{"formula": "HfSiO4", "sg": "I41/amd", "case": "interstitial Pd", "xc": "r2SCAN", "remark": "the spin is unsure; a lower state may be missing", "on-site magnetic moment of Pd in the +3 charge state, integrated over the PAW sphere [μB]": 0.57, "on-site magnetic moment of Pd in the +1 charge state, integrated over the PAW sphere [μB]": 0.69}